DFT results

* InPt2Sc (space group No. 123), (110) face, 12.1 Å film: r2SCAN (remark: doubtful) electronic density of states near the Fermi level (within about 0.2 eV) 0.426 states/eV per atom
* Hf2S (space group No. 194), (10-11) face, 11.2 Å film: TASK electronic density of states near the Fermi level (within about 0.2 eV) 0.465 states/eV per atom
* Ti3Au4Al (space group I4/mmm), (100) surface, 6.6 Å film: r2SCAN electronic density of states near the Fermi level (within about 0.2 eV) 0.691 states/eV per atom, degree of spin polarisation around EF 35.58 %, highest spin moment of any atom 1.077 μB
* CrV4 (space group No. 166): r2SCAN electronic density of states near the Fermi level (within about 0.2 eV) 1.312 states/eV per atom
* Al3RuSn2Y3 (space group No. 189), (10-10) face, 6.2 Å film: vdW-DF2 electronic density of states near the Fermi level (within about 0.2 eV) 0.940 states/eV per atom
* Y2NiGe (space group P21/m), (010) surface, 8.2 Å film: PBEsol electronic density of states near the Fermi level (within about 0.2 eV) 0.537 states/eV per atom
* W3CrB4 (space group Imm2), (010) surface, 7.7 Å film: LDA electronic density of states near the Fermi level (within about 0.2 eV) 0.664 states/eV per atom, degree of spin polarisation around EF 7.70 %, highest spin moment of any atom 2.083 μB
* PtAu4Ag (space group Cmc21), (010) surface, 22.1 Å film: r2SCAN electronic density of states near the Fermi level (within about 0.2 eV) 0.336 states/eV per atom
* La3Zn2 (space group No. 139): HISS electronic density of states near the Fermi level (within about 0.2 eV) 0.647 states/eV per atom
* BBaRh (space group No. 129), (101) face, 10.8 Å film: PBEsol (remark: doubtful) electronic density of states near the Fermi level (within about 0.2 eV) 0.769 states/eV per atom
* Rh2SrZn (space group No. 166), (11-20) face, 10.9 Å film: GAM electronic density of states near the Fermi level (within about 0.2 eV) 0.974 states/eV per atom
* NbTe2 (space group No. 187), 2D slab, 1 layer: rVV10 electronic density of states near the Fermi level (within about 0.2 eV) 1.089 states/eV per atom